Calculated properties

Calculations on CsNaLiTaS4 [I-4] (at 4 GPa) with PBEsol yield a lowest ω_opt(Γ) (< 0 if imaginary) of 45.81 cm^-1, a mean clamped-ion dielectric constant of 4.753, a static refractive index n(0) averaged over directions of 2.180 and a birefringence Δn (n_e − n_o) of 0.044.

Calculations on RuCu4 [I4/mmm, #139] with PBEsol yield a lowest ω_opt(Γ) (< 0 if imaginary) of 100.6 cm^-1, a ρ_ph(300 K) in the ab plane of 9.318 μΩ cm, an e-ph resistivity at 300 K (I ∥ c) of 23.82 μΩ cm, a λ_e-ph of 0.611 and an electron MFP at 300 K of 9.033 nm.

Calculations on Ni2Ga2Al [P-3m1] (+0.5% biaxial strain in the (0001) plane) with r2SCAN yield a lowest ω_opt(Γ) (< 0 if imaginary) of 148.2 cm^-1.

With SG4, we obtain for Pd3In [Pm-3m] a lowest ω_opt(Γ) (< 0 if imaginary) of 127.8 cm^-1.